MgBe3Se4 in P-43m, cubic | r2SCAN | mean electron effective mass 0.40 m_e
YRuZn4 in F-43m | rVV10 | Poisson's ratio (Hill average) 0.282 | longitudinal speed of sound in a polycrystal 4.852 km/s | transverse speed of sound in a polycrystal 2.673 km/s | elastic Debye temperature 351.5 K
MnFe4Co4Ni in P4mm, tetragonal, uniaxial strain ε = -1.5% along [110] | PBEsol | density of states within about 0.2 eV of the Fermi level 1.513 states/eV per atom | spin polarisation near the Fermi level 12.16 % | largest spin moment on one atom 2.256 μB | energy relative to the unstrained cell 4.615 meV/atom | uniaxial stress, positive in tension -3.700 GPa
Zn5SeTe4 in I-4, tetragonal | PBEsol | onset of strong absorption (10 per μm) 2.430 eV | reflectance at 589 nm 31.42 % | refractive index at 589 nm 3.533 | extinction coefficient at 589 nm 0.240 | refractive index at 193 nm 1.345 | extinction coefficient at 193 nm 2.490
TaAg in P4/mmm, tetragonal | r2SCAN | elastic constant C13 145.0 GPa | elastic constant C33 214.4 GPa | elastic constant C44 97.24 GPa | Poisson's ratio (Hill average) 0.369 | longitudinal speed of sound in a polycrystal 4.120 km/s | transverse speed of sound in a polycrystal 1.880 km/s
Hf4Si2CP in P-3m1 | r2SCAN | volume 17 Å³/atom
Fe7Al in I4/mmm, tetragonal, biaxial ε∥ = +2.4%, (001) plane | HSE06 | density of states within about 0.2 eV of the Fermi level 0.441 states/eV per atom | spin polarisation near the Fermi level -45.93 % | largest spin moment on one atom 2.894 μB
C5H5NTe3 in P-1, triclinic, pressure: 3 GPa | HSE06+D3(BJ) | computed smallest direct gap 0.709 eV
Cd5Cu in Cmmm, orthorhombic | PET-OMAD-S (machine-learned potential) | lowest optical phonon at the zone centre (negative if imaginary) 62.34 cm⁻¹
Fe3Tl2B2 in Cmmm, orthorhombic | SCAN+rVV10 | density of states within about 0.2 eV of the Fermi level 0.457 states/eV per atom | spin polarisation near the Fermi level -28.68 % | largest spin moment on one atom 2.997 μB
Ga4Al2As3Sb3 in P3m1, trigonal, biaxial ε∥ = +3%, (0001) plane | HSE06 | computed band gap 0.2 eV
Ni3Pb in Pm-3m, cubic | MACE-MPA-0 (machine-learned potential) | volume 14 Å³/atom
InGa2Al2P5 in I-4m2, -4.5% biaxial strain in the (001) plane, other dimensions held | PBEsol | energy relative to the unstrained cell 55.08 meV/atom | mean in-plane stress, positive in tension -10.05 GPa
Na3BrI2 in Cc, monoclinic, ordered, space group P1, 56% unlike pairs | PBEsol+D3(BJ) (remark: doubtful: it includes the strain energy of another functional's geometry) | energy relative to the Imm2 order -0.743 meV/atom
Y2CoNi4Si3 in P-4m2, tetragonal | AM05 | net magnetic moment 0.2 μB/atom
K2SnAs2 in Ibam, orthorhombic, uniaxial strain ε = +1.6% along [010] | r2SCAN (remark: doubtful) | hole mass (harmonic mean over directions) 1.450 m_e